Simulation summary

ωB97M-V with measured sublimation enthalpies gives the reaction Ru(Me-amd)2(CO)2(g) + 4 NH3(g) → Ru(s) + 8 HCN(g) + 2 CO(g) + 11 H2(g) (Me-amd: N,N'-dimethylacetamidinate) (remark: this method missed its lab check) a ΔH_298K for the reaction of 13.91 eV.

CCSD(T) with measured sublimation enthalpies gives the Rh deposition reaction Rh(CH₂CHCH₂)₃(g) + 15/2 HCHO(g) → Rh(s) + 9/2 C₂H₄(g) + 15/2 CO(g) + 6 H₂(g) a ΔH_298K for the reaction of -0.27 eV.

ωB97M(2) with measured sublimation enthalpies gives the reaction Ir(MeCp)(cod)(g) + 9/2 chd(g) → Ir(s) + 9/2 C6H6(g) + 7 C2H4(g) (chd: 1,3-cyclohexadiene, cod: 1,5-cyclooctadiene) (remark: the same calculation in ωB97M-V missed its lab check) a ΔH_298K for the reaction of 1.74 eV.

ωB97M-V with measured sublimation enthalpies gives the reaction MoF5(g) + 5/8 Si2H6(g) → Mo(s) + 5/4 SiF4(g) + 15/8 H2(g) (remark: this method missed its lab check) a ΔH_298K for the reaction of -7.47 eV.

ωB97M-V with measured sublimation enthalpies and rev-vdW-DF2's formation energy of the solid predicts that the reaction 6 Al(CH3)3(g) + 1/2 [ScI3]2(g) → Al3Sc(s) + 3 AlI(g) + 18 CH3(g) (remark: this method missed its lab check) has a ΔH_298K for the reaction of 35.96 eV.

CCSD(T) with measured sublimation enthalpies and rev-vdW-DF2's formation energy of the solid predicts that the reaction 3/2 [RhCl(CO)2]2(g) + 11/2 SiH4(g) → Rh3Si4(s) + 3/2 SiCl2(g) + 6 CO(g) + 11 H2(g) has a ΔH_298K for the reaction of -3.45 eV.

ωB97M-V with measured sublimation enthalpies and rev-vdW-DF2's formation energy of the solid predicts that the reaction TiBr4(g) + SiCl4(g) + 4 H2(g) → TiSi(s) + 4 HBr(g) + 4 HCl(g) (remark: this method missed its lab check) has a ΔH_298K for the reaction of 5.10 eV.

ωB97M(2) with measured sublimation enthalpies and rev-vdW-DF2's formation energy of the solid gives the reaction Ti(N(CH3)2)4(g) + 2 SiH2I2(g) → TiSi2(s) + 4 CH3NCH2(g) + 2 H2(g) + 4 HI(g) (remark: the same calculation in ωB97M-V missed its lab check) a ΔH_298K for the reaction of 6.33 eV.

ωB97M-V with measured sublimation enthalpies and rev-vdW-DF2's formation energy of the solid gives the reaction IrH(PF3)4(g) + 10 Al(CH3)2Cl(g) + 13 H2(g) → IrAl(s) + 5 Al(CH3)Cl2(g) + 4 AlF3(g) + 15 CH4(g) + 4 PH3(g) (remark: this method missed its lab check) a ΔH_298K for the reaction of -16.22 eV.

ωB97M-V with measured sublimation enthalpies and rev-vdW-DF2's formation energy of the solid gives the reaction WCl6(g) + 5 SiH2I2(g) → WSi2(s) + 3 SiCl2(g) + 10 HI(g) (remark: this method missed its lab check) a ΔH_298K for the reaction of 4.13 eV.

ωB97M-V with measured sublimation enthalpies and rev-vdW-DF2's formation energy of the solid predicts that the reaction TiBr4(g) + 7/2 [AlCl3]2(g) + 13/2 H2(g) → Al3Ti(s) + 4 AlBrCl2(g) + 13 HCl(g) (remark: this method missed its lab check) has a ΔH_298K for the reaction of 16.22 eV.

ωB97M-V with measured sublimation enthalpies gives the reaction 5/2 [Al(N(CH3)2)3]2(g) + TaBr5(g) → Ta(s) + 5 Al(N(CH3)2)2Br(g) + 5 CH3NCH2(g) + 5/2 H2(g) (remark: this method missed its lab check) a ΔH_298K for the reaction of 9.58 eV.

ωB97M-V with measured sublimation enthalpies and rev-vdW-DF2's formation energy of the solid predicts that the reaction MoCl4(g) + Si3H8(g) → MoSi2(s) + SiCl4(g) + 4 H2(g) (remark: this method missed its lab check) has a ΔH_298K for the reaction of -5.83 eV.

CCSD(T) with measured sublimation enthalpies and rev-vdW-DF2's formation energy of the solid gives the reaction Ru(tmm)(CO)3(g) + 1/2 Si2H6(g) → RuSi(s) + 2 C2H4(g) + 3 CO(g) + 1/2 H2(g) (tmm: trimethylenemethane) a ΔH_298K for the reaction of 0.12 eV.

CCSD(T) with measured sublimation enthalpies and rev-vdW-DF2's formation energy of the solid predicts that the reaction Ta(CH3O)5(g) + 4 SiH3Cl(g) → TaSi2(s) + 2 SiCl2(g) + 5 CO(g) + 27/2 H2(g) has a ΔH_298K for the reaction of 9.71 eV.

CCSD(T) with measured sublimation enthalpies and rev-vdW-DF2's formation energy of the solid predicts that the reaction IrH(PF3)4(g) + SiH3N(CH3)2(g) → IrSi(s) + HN(CH3)2(g) + 4 PF3(g) + 3/2 H2(g) has a ΔH_298K for the reaction of 1.32 eV.

ωB97M(2) with measured sublimation enthalpies and rev-vdW-DF2's formation energy of the solid gives the reaction Ni(EtCp)2(g) + 3 AlH3(N(CH3)3)(g) → NiAl3(s) + 2 cyclo[C(CHCH3)CHCHCHCH](g) + 3 N(CH3)3(g) + 11/2 H2(g) (remark: the same calculation in ωB97M-V missed its lab check) a ΔH_298K for the reaction of 1.34 eV.

ωB97M(2) with measured sublimation enthalpies and rev-vdW-DF2's formation energy of the solid gives the reaction Ni(tmeda)Cl2(g) + 5/2 SiH3N(CH3)2(g) → NiSi2(s) + tmeda(g) + 1/2 SiCl4(g) + 5/2 CH3NCH2(g) + 5 H2(g) (tmeda: tetramethylethylenediamine) (remark: the same calculation in ωB97M-V missed its lab check) a ΔH_298K for the reaction of 2.00 eV.

ωB97M-V with measured sublimation enthalpies and rev-vdW-DF2's formation energy of the solid gives the reaction 8/3 Ti(CH3)Cl3(g) + 10/3 Al(CH3)3(g) → TiAl2(s) + 5/3 TiCl4(g) + 4/3 Al(CH3)2Cl(g) + 10 CH3(g) (remark: this method missed its lab check) a ΔH_298K for the reaction of 15.70 eV.